Simulation summary

Compound	Case	Method	Remark	Result
the reaction Ir(C2H4)2(acac)* → Ir(CH3C(O)CC(CH3)O)(C2H4)2* + H* on Ir(111) precovered with 5.6 NH per nm²	1.61 nm² cell, acac: acetylacetonate	harmonic transition-state theory on r2SCAN+rVV10//rev-vdW-DF2	the same calculation in rev-vdW-DF2 missed its lab check on clean surfaces' barriers; the layer has a lower arrangement that the search missed; the layer rearranges into a higher form than its reference, and a lower one may exist; the search may have missed a lower arrangement of the layer; may be too fast, as any rise to the separated fragments isn't counted	log10 of the forward rate constant in s⁻¹ at 200 °C 2.4; log10 of the forward rate constant in s⁻¹ at 300 °C 4.5; log10 of the forward rate constant in s⁻¹ at 400 °C 5.9; log10 of the reactive sticking coefficient at 300 °C, neglecting site blocking by the layer 0.0
Al(CH₃)* → Al* + CH₃* on Rh(100)	-	harmonic transition-state theory on RPBE//rev-vdW-DF2	-	log10 of the forward rate constant in s⁻¹ at 200 °C 1.9; log10 of the forward rate constant in s⁻¹ at 300 °C 3.7; log10 of the forward rate constant in s⁻¹ at 400 °C 4.9; log10(k_rev/s⁻¹) at 300 °C, per site at unit coverages 10.4
CH₃OH(a) → CH₃(a) + OH(a) on oxygen-precovered molybdenum (110) at 10.7 O nm⁻²	1.12 nm² surface supercell	harmonic transition-state theory on RPBE//rev-vdW-DF2	the layer has a lower arrangement that the search missed	log10 of the forward rate constant in s⁻¹ at 200 °C 0.1; log10 of the forward rate constant in s⁻¹ at 300 °C 2.5; log10 of the forward rate constant in s⁻¹ at 400 °C 4.2; log10(k_rev/s⁻¹) at 300 °C, per site at unit coverages -6.2; log10 of the reactive sticking coefficient at 300 °C, neglecting site blocking by the layer -12.4